[r²SCAN] orthorhombic Nb3C in Pmmn, #59: nearest-neighbour Nb–C distance = 2.12 Å
[r²SCAN] tetragonal CaRu2AsP in I4mm, #107: nearest-neighbour Ru–P distance = 2.31 Å, nearest-neighbour Ru–As distance = 2.43 Å, nearest-neighbour Ca–As distance = 3.19 Å
[r²SCAN] hexagonal SrInSn in P-6m2, #187: nearest-neighbour In–Sn distance = 2.79 Å, nearest-neighbour Sr–In distance = 3.67 Å
[r2SCAN+rVV10] monoclinic K2LiPuCl6 in P2_1/c, #14: nearest-neighbour Li–Cl distance = 2.53 Å, nearest-neighbour Pu–Cl distance = 2.71 Å, nearest-neighbour K–Cl distance = 3.12 Å
[r²SCAN] orthorhombic CaCuIn2 in Cmcm, #63: nearest-neighbour Cu–In distance = 2.70 Å, nearest-neighbour Ca–Cu distance = 3.05 Å
[r²SCAN] tetragonal Pd2PtGe in P4/mmm, #123: nearest-neighbour spacing d(Pd–Pd) = 2.74 Å, nearest-neighbour Pt–Ge distance = 2.74 Å
[r²SCAN] tetragonal Pd6As in P4/mmm, #123: nearest-neighbour Pd–As distance = 2.47 Å, nearest-neighbour spacing d(Pd–Pd) = 2.80 Å
[r²SCAN] tetragonal YIrSi in P4/nmm, #129: nearest-neighbour Ir–Si distance = 2.45 Å, nearest-neighbour Y–Si distance = 3.00 Å
[r²SCAN] monoclinic Ti7Zn3 in C2/m, #12: nearest-neighbour spacing d(Ti–Ti) = 2.71 Å, nearest-neighbour spacing d(Zn–Zn) = 2.71 Å, nearest-neighbour Ti–Zn distance = 2.81 Å
[r2SCAN+rVV10] orthorhombic TlMgIn2Br5 in Cmc2_1, #36: nearest-neighbour Mg–Br distance = 2.61 Å, nearest-neighbour In–Br distance = 2.95 Å, nearest-neighbour Tl–Br distance = 3.13 Å
[r²SCAN] HfCrB4 in Pbam: nearest-neighbour spacing d(B–B) = 1.70 Å, nearest-neighbour Cr–B distance = 2.19 Å, nearest-neighbour Hf–B distance = 2.49 Å
[r²SCAN] InRh4Se8 in F-43m: nearest-neighbour Rh–Se distance = 2.46 Å, nearest-neighbour In–Se distance = 2.59 Å